First-principles data

## a-SiO₂ (1.4 free OH nm⁻²), etch step (*O)3Si(OH) + HF(g) + NH3(g) → (*O)3SiF + H2O(g) + NH3(g) (HF replacing OH, with NH3 as the proton's relay), scission of the 1.62 Å bond at the Si with starting Si-O bonds of 1.62, 1.63, 1.65 and 1.66 Å, in-plane cell area 1.45 nm²
rev-vdW-DF2//r2SCAN+rVV10 results
remark: not checked against measurements; one patch of a glass that a learned potential made; one site of one small amorphous model; the surface is metastable, as it has a lower form
E_coads (both molecules before reaction, negative when bound): -1.45 eV
overall reaction energy (isolated reactants to isolated products): -0.36 eV
reaction energy from separated reactants to adsorbed products: -0.84 eV
total desorption energy of the two gaseous products: 0.47 eV

## amorphous InGaZnO4 of low density (4.75 g/cm³), Zn atom (neighbours O at 1.87, 1.95, 2.17 and 2.27 Å; nearest metal Ga at 3.14 Å; 3.82 Å from the defect) at an O vacancy (charge +2; the missing O was bonded to 3 In and 1 Ga; nearest metals In at 2.0 Å, In at 2.2 Å, Ga at 2.4 Å, In at 2.8 Å and Zn at 3.6 Å)
LAK on r2SCAN geometries results
remark: such values missed their lab check; a learned potential made the glass; includes a lasting rearrangement of the glass; the sign means little, as η is near 1
C_Q (e²qQ/h) of ⁶⁷Zn: 46.0 MHz
asymmetry ηQ of the quadrupole coupling tensor: 0.84

## interstitial N at the coincidence interface of Si-terminated NiSi2(111) with N-terminated TiN(111), one solute per 0.88 nm² of interface, lattice-matched at 7:12 surface cells with a 10.9° twist, mismatch strain of -2.8% and -2.8% taken up by TiN
DFT (PBEsol) results
remark: the same calculation in r2SCAN missed its lab check; an idealized interface, with no sites tried inside the TiN; the fracture surfaces are metastable; the conductor would break within itself first
solute-induced change in the work of separation per solute atom in the Rice-Wang model, solute on the TiN side after fracture (negative = embrittling): 0.43 eV

## Al₇BN₈ (Cm, #8), aluminum-site chromium (Cr_{Al}), alloy with ordered site occupancy, 4b crystallographic site with 4 adjacent nitrogen atoms, 1.90 Å away on average
r2SCAN meta-GGA results
remark: this charge state isn't settled
Bader charge of the Cr atom in charge state -2: 0.83 e

## gaseous AlMe(nBu), name: butyl(methyl)aluminium
binary-encounter-Bethe (BEB) theory on G0W0 levels//ωB97X-D3(BJ) results
remark: not checked against measurements
total electron-impact ionization cross section at 8 eV: 0.233 Å²
total electron-impact ionization cross section at 10 eV: 0.753 Å²
total electron-impact ionization cross section at 12 eV: 1.49 Å²
total electron-impact ionization cross section at 15 eV: 3.74 Å²
total electron-impact ionization cross section at 20 eV: 8.20 Å²
total electron-impact ionization cross section at 30 eV: 14.2 Å²

## bare TiN(100), ordered monolayer of the thiol C11H25NS (R-SH → RS* + ½ H2, R = 11-aminoundecyl), 4.48 molecules per nm², 2 per cell
rev-vdW-DF2 results
remark: not checked against measurements
reaction energy per molecule relative to the uncoated surface and gas-phase molecules (negative = favorable): -2.14 eV
area-normalised energy of reaction between the uncoated substrate and the vapour (negative when exothermic): -9.6 eV/nm²
surface work function prior to functionalisation: 3.19 eV

## HfZrO4 (Pc), F on O's site next to Si on Hf's site, polar orthorhombic phase, Hf and Zr in alternate (001) planes, charge +1, at a 3-fold site of O, C1 symmetry, local vibrational mode: the 3rd highest of 3, mostly of atoms other than the defect's Si and F
HSE06 at r2SCAN's lattice results
remark: its lab check passed, but had no case like this
mode frequency (harmonic): 857 cm⁻¹

## amorphous Al2O3 with 7.2 OH per nm², C atom (bonded to 3 H and C; 2.6 Å above the adsorbate-free surface's top heavy atom) of intact adsorbed Zr(NEtMe)4, coverage 0.45 per nm²
r2SCAN ΔSCF on r2SCAN+rVV10 geometries results
remark: not checked against measurements; one small patch, and a learned potential made the glass; the surface is metastable, as it has a lower form; at best metastable, as a reacted form is lower; a bond of the surface opens
ΔBE(C 1s) relative to the C bonded to 3 H and C in gaseous tetrakis(ethylmethylamino)zirconium: -0.39 eV
initial-state part of the C 1s shift (relative to C bonded to 3 H and C in gaseous Zr(NEtMe)4): 0.19 eV
final-state (screening) part of the C 1s shift (relative to C bonded to 3 H and C in gaseous Zr(NEtMe)4): -0.58 eV

## amorphous HfO2 with 6.7 OH per nm², then modified (added HCl: 3.3 per nm²), recoil ejection of HfCl(OH2) from the surface, kick along the outward normal to the group fragment of 1 Hf, 1 Cl, 1 O and 2 H as a whole, which has 5 Hf-O bonds to the surface and whose Hf lies 2.37 Å below the highest atom, 1.19 nm² cell at 0 K
r2SCAN+rVV10 on r2SCAN geometries results
remark: not checked against measurements; a learned potential made the glass
frozen-atom removal energy (to take neutral fragment of 1 Hf, 1 Cl, 1 O and 2 H far away with every atom frozen): 20.47 eV

## excess La atom in non-crystalline Al₃O₃N, charge q = +1, EF − E_VBM = Eg/2, mean of the per-cell minimum-energy sites
DD-PBE0 on r2SCAN geometries results
remark: not checked against measurements; a learned potential made the glass
E_sol vs. isolated La atom: -4.87 eV

## tetragonal (P42/nmc) ZrO2 with Ce on 12.5% of the cation sites, with the dopants filling adjacent cation planes in turn, normal to the polar phase's a axis, stress-free, Zr28Ce4O64 cell
r2SCAN+rVV10 results
remark: this method missed its lab check
tr(ε^S)/3 (static, relative): 49.9
lowest eigenvalue of the clamped static dielectric tensor: 20.2
intermediate principal static dielectric constant at constant strain: 64.1
largest principal static dielectric constant at fixed strain: 65.5

## amorphous In-Ga mixed oxide with a molar In-to-Ga ratio of 1:2, In atom (bonded to 5 O at 2.11 to 2.24 Å), quenched sample no. 7, free of defects
r2SCAN meta-GGA results
remark: such values missed their lab check, which had only other elements; a learned potential made the glass
C_Q (e²qQ/h) of ¹¹⁵In: -209 MHz
asymmetry ηQ of the quadrupole coupling tensor: 0.62

## interstitial H near the interface of Al2O3 on As-terminated GaAs(001), 4.4 Å into the amorphous Al2O3 from interface 1, the upper As-terminated (001) face of GaAs against Al2O3, bonded to 1 O at charge +1, bonded to 1 Al at charge -1, Fermi level at the VBM of GaAs, against H2 molecules
r2SCAN meta-GGA results
remark: one site in one model; not checked against measurements
defect formation energy in charge state +1: 0.56 eV

## the gas-phase silylation MoH2(EtCp)2 + SiH4 → MoH(EtCp)2(SiH3) + H2
ωB97M-V//ωB97X-D3(BJ) results
κ_Eck at 100 °C for the highest-lying TS: 2.1
κ_Eck at 200 °C for the highest-lying TS: 1.5
κ_Eck at 300 °C for the highest-lying TS: 1.3
κ_Eck at 400 °C for the highest-lying TS: 1.2

## organosilicate glass (SiCOH) with 25% of its bridges as Si-CH₂-Si (Si₃₂C₁₆O₄₈H₃₂ model), reaction Si-O + H2S → Si-SH + H-O of one molecule with one Si-O bond, attack on Si bonded to 4 O, cleaving one typical 1.63 Å bond to O that bridges 2 Si at 144°
r2SCAN+rVV10 results
remark: barely checked against measurements; the glass is a bond-switching model; probably about 0.2 eV too low, to judge by coupled cluster on molecules
relative TS energy ΔETS (w.r.t. the gas-phase reactant and guest-free glass): 2.20 eV
Ea (from the molecule's lowest state next to the bond): 2.67 eV

## amorphous In-Ga oxide (In:Ga = 1:5), O atom (bonded to 1 In and 2 Ga; 3.23 Å from the defect) at an O vacancy holding two H (charge 0; as two H on metals; the missing O was bonded to 3 Ga; nearest metals Ga at 1.9 Å, Ga at 1.9 Å, Ga at 2.1 Å, Ga at 3.1 Å and Ga at 3.6 Å)
r2SCAN meta-GGA results
remark: not checked against measurements; a learned potential made the glass; with the core hole its sign may differ
O 1s binding energy shift in the initial-state approximation, relative to the O mean in the pristine film: -0.14 eV
initial-state chemical shift of the O 1s XPS binding energy from the same atom's defect-free value: -0.02 eV

## RuAl (Pm3̄m, #221), randomly distributed substitutional Ag on Ru sites, defect-to-lattice-site ratio 2.8:100, corresponding to 6% of the ruthenium positions
r2SCAN on PBEsol geometries results
Fermi-level DOS per atom: 0.71 states/(eV atom)

## gaseous AsMe2(tBu), name: (tert-butyl)dimethylarsine
ωB97X-D3(BJ) results
net atomic charge of arsenic in the Hirshfeld scheme: 0.16 e
Hirshfeld charge per methyl ligand: -0.06 e
Hirshfeld charge q(tBu): -0.04 e

## amorphous In-Ga-Zn oxide (In:Ga:Zn = 2:1:2), O atom (bonded to 4 In; 3.89 Å from the defect) at interstitial H (charge +1; as a hydroxyl; nearest metals In at 2.6 Å, In at 2.7 Å, Ga at 2.7 Å, In at 2.8 Å and In at 3.0 Å)
LAK on r2SCAN geometries results
remark: such values missed their lab check; a learned potential made the glass
¹⁷O quadrupole coupling constant (C_Q): -2.57 MHz

## Si₂CN₄ (Aea2, #41), carbon-site lithium (Li_{C})
HSE06 hybrid DFT results
remark: this charge state isn't settled
nearest-neighbour Li–N distance, charge state 0: 1.93 Å
off-center distance of the Li dopant, charge state 0: 2.11 Å
nearest-neighbour Li–N distance, charge state -2: 1.80 Å
off-center distance of the Li dopant, charge state -2: 1.06 Å
nearest-neighbour Li–N distance, charge state -3: 1.89 Å
off-center distance of the Li dopant, charge state -3: 0.86 Å

## the aqueous cleavage of the Si-Br bond of SiH3-Br by HF, 3 further explicit waters, etchant at 1 mol/L, associative path
ωB97M-V/SMD//B3LYP-D4 results
remark: this method missed its lab check; no saddle was found, so a constrained structure stands in for it
Eel(TS2, Si–Br cleavage) − Eel(separated reactants): -52.5 kJ/mol

## cubic BN, carbon–vacancy complex (C_{N}–V_{N}), +1 charge state, S = 1/2, symmetry close to Cs
DD-PBE0 on HSE06 geometries results
total boron spin population: 0.81 electrons
total carbon spin population: 0.03 electrons
total nitrogen spin population: 0.16 electrons

## clean (010)-oriented NiSi surface (Pnma convention, b shorter than a and c), surface Ni atom (bonded to 4 Si, and to Cl of the adsorbate; 0.1 Å above the adsorbate-free surface's top heavy atom) beside intact adsorbed SiCl2, adsorption density 0.89 nm⁻²
r2SCAN+rVV10 results
remark: the thin slab distorts; the surface is metastable, as it has a lower form; at best metastable, as a reacted form is lower
smallest bond length d(Ni–Si): 2.22 Å
max. Ni-Si bond distance: 2.36 Å
d(Ni–Cl_ads): 2.47 Å

## diamond cubic Si (Fd-3m), Au on Si's site next to In on Si's site, in its lowest form at each charge
r2SCAN meta-GGA results
remark: the spin is unsure
defect relaxation volume for q = 0: 14.2 Å³
biaxial strain coefficient of the formation energy, (001) plane, tensile strain positive, charge state q = 0: -109 meV/%
rate of change of the formation energy with uniaxial-stress tensile strain along [110], q = 0, lowest value over orientations: -89 meV/%
highest slope of formation energy vs. tensile strain among defect orientations, uniaxial stress along [110], charge 0: -13 meV/%

## LaCl₃ surface with (101̄0) orientation, reaction La(OH)* + Cl* + H2O(g) → La(OH)2* + HCl(g) at a top La atom (originally bonded to 8 Cl), surface unit cell of 1.96 nm²
rev-vdW-DF2//r2SCAN+rVV10 results
remark: not checked against measurements
ligand-uptake reaction energy: 0.26 eV

## SiC (F4̄3m, #216), O interstitial at the Si-core 90° Shockley partial dislocation, Burgers vector 1/6⟨112⟩, line along ⟨110⟩, glide plane (111), core structure: glide set, with the double-period reconstruction, one defect per 12.3 Å of line
HSE06 on r2SCAN geometries results
remark: the same calculation in r2SCAN missed its lab check in Si
dislocation binding energy for a Fermi level 0.64 eV above the valence band maximum, positive if attractive: 4.21 eV
dislocation binding energy for a Fermi level 2.23 eV above the valence band maximum, positive if attractive: 3.46 eV

## amorphous In-Zn mixed oxide with a molar In-to-Zn ratio of 1:1, O atom (bonded to 3 In and 1 Zn; 3.94 Å from the defect) at interstitial H (charge -1; as H on metal; nearest metals Zn at 1.7 Å, Zn at 1.8 Å, Zn at 2.8 Å, Zn at 3.1 Å and In at 3.5 Å)
LAK on r2SCAN geometries results
remark: such values missed their lab check; a learned potential made the glass; usually not the lowest form at this charge
¹⁷O quadrupole coupling constant (C_Q): 2.33 MHz

## Pca2₁ HfO₂ with 12.5% Y on cation sites, compensated by vacancies on 3.12% of O sites, 0% biaxial strain relative to the polar phase's (111) plane, lowest-energy orientation for this phase, one Hf₂₈Y₄O₆₂ SQS cell
HSE06 on r2SCAN+rVV10 geometries results
remark: not checked against measurements
relative energy (polar Pca2_1 film = 0): 0.0 meV per formula unit

## MgO (Fm3̄m, #225), lithium–vacancy complex (Li_{Mg}–V_{O}), charge 0, spin 1/2, about C4v symmetry, nucleus: O with 6 Mg at 2.09 to 2.11 Å, 4.66 Å from the atom with the most spin, mean of 4 alike
DD-PBE0 on HSE06 geometries results
a_iso(¹⁷O): -1.15 MHz
¹⁷O anisotropic hfi parameter (A∥ − a)/2: -0.14 MHz
electric quadrupole interaction constant eQV_zz/h of O-17: -0.05 MHz
Voronoi spin population of the atom: 0.001 electrons

## the gas-phase dissociation Sc(OH)(OEt)2⁻ → Sc(OH)(OEt)⁻ + OEt
ωB97M-V//ωB97X-D3(BJ) results
remark: not checked against measurements; a structure keeps a stray imaginary mode
energy change on dissociation at 0 K: 4.35 eV

## bilayer of GaSe-type GaInS2 (S-Ga-In-S from the bottom) on ZrS2 in AbC CbbC stacking, stacking sequence read from the bottom up, capital letters denote anions, lattice-matched by strain
rev-vdW-DF2 results
remark: not checked against measurements
energy relative to AbC AccA stacking: 69.80 meV per unit cell
d_int (distance between the layers' facing atomic planes): 3.578 Å
Δφ (electrostatic potential in vacuum, above minus below): -208.8 mV

## amorphous Ga-Zn mixed oxide with a molar Ga-to-Zn ratio of 2:1, O atom (bonded to 3 Ga; 3.32 Å from the defect) at an O vacancy holding one H (charge -1; as H on metal; the missing O was bonded to 3 Ga; nearest metals Ga at 1.5 Å, Ga at 2.0 Å, Zn at 2.7 Å, Ga at 2.8 Å and Zn at 3.4 Å)
HSE06 on r2SCAN geometries results
remark: such values missed their lab check; a learned potential made the glass; metals trap two of the electrons
¹⁷O quadrupole coupling constant (C_Q): 3.97 MHz